Calculated properties

Q: What does r2SCAN meta-GGA give for BaSrTi2O6 (P4/mmm)?
A: The V/N is 12.3 Å^3/atom.

Q: What does r2SCAN+rVV10 give for Sn₇RhAg₃₂Se₃₂ (Cm, No. 8)?
A: The bulk modulus K is 43 GPa.

Task: estimate the r2SCAN meta-GGA result for In₁₅Ag₁₆AsSe₁₆S₁₆ (C2, No. 5).
Answer: ΔHf -0.52 eV/atom

Q: What does r2SCAN+U give for MnSc2O4 (Fd-3m)?
A: The shear modulus μ is 68 GPa and the E is 179 GPa.

Q: What does r2SCAN, against HSE06's band edges give for a hydrogen interstitial in beta-magnesium molybdate?
A: The acceptor level above the VBM is 4.73 eV and the ΔE_form(H_i, q = +1, EF = E_VBM) for a H₂ gas reservoir is -2.16 eV.

Task: estimate the derived from HSE06, and from the study of doping limits (r2SCAN+rVV10, against HSE06's band edges) result for Y2Te3 (Fddd).
Answer: doping-limit window width 1.95 eV

Task: estimate the r2SCAN meta-GGA result for SnNiCu₂O₄ (P2/m, No. 10).
Answer: D_calc 6.32 g/cm³, energy relative to competing phases 22 meV atom⁻¹ and cohesive energy (E_coh) 4.55 eV/atom

Q: What does band alignment in G0W0 (on r2SCAN's bands) give for the (100) surface of LuAlO3 (Pnma) (remark: about 0.6 eV less on a face of like energy)?
A: The ionisation energy of the most stable surface (G₀W₀) is 8.68 eV and the electron affinity from one-shot GW is -0.13 eV.

Task: estimate the r2SCAN meta-GGA result for Au₅Ba₈ (C2/m, No. 12).
Answer: average energy of a set of vacancies 0.70 eV

Task: estimate the PBEsol+U+V (U and V by linear response) result for CrDy₃O₆ (R-3, No. 148) (element: Cr) (remark: 4f moments left out).
Answer: maximum local magnetic moment (PBEsol+U+V) 2.57 Bohr magnetons

Task: estimate the r2SCAN meta-GGA result for a neutral oxygen vacancy in In₂Ag₅O₆ (P-31m, No. 162).
Answer: change in net spin moment caused by a single vacancy 0.00 Bohr magnetons

Task: estimate the HSEsol result for GaBi₈Y₇Ca₈Se₃₂ (Cm, No. 8).
Answer: calculated VBM–CBM gap 1.56 eV

Task: estimate the r2SCAN meta-GGA result for InZn₂Ti₂ (Cmmm, No. 65).
Answer: shear modulus μ 69 GPa and E 168 GPa

Task: estimate the r2SCAN meta-GGA result for a native silicon interstitial in beta-silicon nitride.
Answer: binding energy of a single interstitial Si atom -7.08 eV and change in total magnetization of the cell upon insertion of one Si atom 0.00 Bohr magnetons

Q: What does r2SCAN meta-GGA give for Mn2Al13 (P-1)?
A: The V/N is 15.5 Å^3/atom.

Q: What does r2SCAN+rVV10 give for the (010) wurtz-kesterite SnZnLi₂Se₄ surface?
A: The E_surf is 0.39 J m-2.

Q: What does r2SCAN meta-GGA give for thallium metaphosphate (P-42₁c, No. 114)?
A: The net magnetic moment μ is 0.00 μ_B/atom.

Q: What does r2SCAN meta-GGA give for the (211) Ru₁₆Si₁₅Sb surface (Fm-3m, No. 225)?
A: The E_surf is 1.69 J m-2.

Task: estimate the r2SCAN+rVV10 result for Pd₄Sb₃Te₅ (R3, No. 146).
Answer: ΔHf -0.36 eV/atom

Q: What does r2SCAN meta-GGA give for the (111) CsCl-type AlOs surface?
A: The E_surf is 2.70 J m-2.

Q: What does r2SCAN meta-GGA give for a neutral nitrogen vacancy in Hf₄Y₃N₈ (C2/m, No. 12)?
A: The change in net spin moment caused by a single vacancy is 0.00 Bohr magnetons.

Task: estimate the r2SCAN+rVV10 result for MgAg₂GeO₄ (Pc, No. 7).
Answer: V/N 13.6 Å^3/atom

Q: What does r2SCAN+rVV10 give for Ga₄La₂O₉ (Pbam, No. 55)?
A: The D_calc is 5.95 g/cm³, the energy relative to competing phases is 114 meV atom⁻¹ and the cohesive energy (E_coh) is 5.71 eV/atom.

Q: What does r2SCAN meta-GGA give for Ta3Pt (Pm-3n)?
A: The ΔHf is -0.46 eV/atom.